Simulation summary

Task: estimate the GGA-PBEsol result for CGeSn2 in P63mc (+2% (0001) biaxial strain).
Answer: strain perpendicular to the (0001) plane -0.947 %

Q: What does GGA-PBEsol give for Cu4GaIn3O8 in P-3m1 (-0.75% (0001) biaxial strain)?
A: The strain perpendicular to the (0001) plane is 0.447 %.

Task: estimate the GGA-PBEsol result for berlinite (aluminium orthophosphate) (+0.8% (0001) biaxial strain).
Answer: strain perpendicular to the (0001) plane -0.245 %

Task: estimate the GGA-PBEsol result for C40 vanadium disilicide in P6222 (+2% (0001) biaxial strain).
Answer: strain perpendicular to the (0001) plane -0.619 %

Q: What does GGA-PBEsol give for MoN2Zr in P-6m2 (+0.75% (0001) biaxial strain)?
A: The strain perpendicular to the (0001) plane is -0.419 %.

Task: estimate the r2SCAN+D3(BJ) result for NbS2Se6W3 in P3m1 (+1.2% (0001) biaxial strain).
Answer: strain perpendicular to the (0001) plane -0.474 %

Task: estimate the GGA-PBE result for AlCNb2 MAX phase in P63/mmc (-0.75% (0001) biaxial strain).
Answer: strain perpendicular to the (0001) plane 0.598 %

Task: estimate the GGA-PBEsol result for AlGaO6Sc2 in R3 (+1.5% (0001) biaxial strain).
Answer: strain perpendicular to the (0001) plane -1.185 %

Q: What does GGA-PBE give for delafossite CuLaO2 in R-3m (-0.75% (0001) biaxial strain)?
A: The strain perpendicular to the (0001) plane is 0.558 %.

Task: estimate the r2SCAN meta-GGA result for breithauptite (NiSb) in P63/mmc (-2% biaxial strain in the (0001) plane).
Answer: strain perpendicular to the (0001) plane 1.780 %

Task: estimate the r2SCAN+D3(BJ) result for Mo3S8Sn in P-6m2 (+1% (0001) biaxial strain).
Answer: strain perpendicular to the (0001) plane -0.348 %

Q: What does GGA-PBEsol give for Ta2NbW2C5 in R-3m (-3% biaxial strain in the (0001) plane)?
A: The strain perpendicular to the (0001) plane is 2.498 %.

Q: What does GGA-PBEsol give for SrHfZn6Ge3 in P-6 (+1.6% biaxial strain in the (0001) plane)?
A: The strain perpendicular to the (0001) plane is -1.165 %.

Q: What does PBE+D3(BJ) give for Mo2NbReS8 in P-6m2 (-1.6% (0001) biaxial strain)?
A: The strain perpendicular to the (0001) plane is 0.569 %.

Q: What does GGA-PBEsol give for Ga3N2P in P3m1 (-3% (0001) biaxial strain)?
A: The strain perpendicular to the (0001) plane is 1.700 %.

Q: What does PBE+D3(BJ) give for MoSTe in P-3m1 (-0.8% (0001) biaxial strain)?
A: The strain perpendicular to the (0001) plane is 0.308 %.

Task: estimate the GGA-PBEsol result for Ge2Si in P3m1 (+1.5% biaxial strain in the (0001) plane).
Answer: strain perpendicular to the (0001) plane -0.586 %

Task: estimate the GGA-PBE result for Co2Fe2Ni in R3m (-4.5% (0001) biaxial strain).
Answer: strain perpendicular to the (0001) plane 2.141 %

Task: estimate the GGA-PBEsol result for IrMg3 in P63/mmc (+1.5% (0001) biaxial strain).
Answer: strain perpendicular to the (0001) plane -0.578 %

Q: What does GGA-PBE give for CdMgO6Sn2 in R3 (+3% (0001) biaxial strain)?
A: The strain perpendicular to the (0001) plane is -2.330 %.

Q: What does GGA-PBE give for delta-molybdenum mononitride in P63mc (+1% (0001) biaxial strain)?
A: The strain perpendicular to the (0001) plane is -0.576 %.

Task: estimate the GGA-PBEsol result for GaInO5Zn2 in P63/mmc (-1.5% (0001) biaxial strain).
Answer: strain perpendicular to the (0001) plane 1.372 %

Task: estimate the GGA-PBEsol result for Ag4PSbSr in R3m (-3% (0001) biaxial strain).
Answer: strain perpendicular to the (0001) plane 2.804 %

Q: What does GGA-PBEsol give for SiGe in R3m (+1.6% biaxial strain in the (0001) plane)?
A: The strain perpendicular to the (0001) plane is -0.657 %.

Task: estimate the GGA-PBEsol result for AgAl in R-3m (-1.2% (0001) biaxial strain).
Answer: strain perpendicular to the (0001) plane 0.828 %

Q: What does GGA-PBEsol give for Sn3SiO8 in R-3 (-0.5% biaxial strain in the (0001) plane)?
A: The strain perpendicular to the (0001) plane is 0.262 %.

Task: estimate the GGA-PBEsol result for Al2Ga4N3P3 in P3m1 (-1% (0001) biaxial strain).
Answer: strain perpendicular to the (0001) plane 0.522 %

Task: estimate the r2SCAN meta-GGA result for MgO4Zn3 in P3m1 (-1% (0001) biaxial strain).
Answer: strain perpendicular to the (0001) plane 1.002 %

Q: What does GGA-PBEsol give for TaN in P-62m (+1.5% biaxial strain in the (0001) plane)?
A: The strain perpendicular to the (0001) plane is -0.674 %.

Task: estimate the PBE+D3(BJ) result for NbSe4W in P-6m2 (+3.6% (0001) biaxial strain).
Answer: strain perpendicular to the (0001) plane -1.276 %

Q: What does GGA-PBEsol give for Zn3InAlO6 in R3m (-2% biaxial strain in the (0001) plane)?
A: The strain perpendicular to the (0001) plane is 1.704 %.

Task: estimate the PBE+D3(BJ) result for MoReS2Te2 in P3m1 (-4.5% (0001) biaxial strain).
Answer: strain perpendicular to the (0001) plane 3.151 %